formula	case	theory	Sr 5s weight in the hole orbital created by vertical ionization [%]	H 1s weight in the hole orbital created by vertical ionization [%]	weight of the vertical-ionisation hole orbital outside the span of the occupied free-atom shells [%]	rms radius of the orbital vacated by ionization without geometry relaxation [angstrom]
gaseous SrH	name: strontium monohydride	ωB97M-V//ωB97X-D3(BJ)	72	13	15	2.5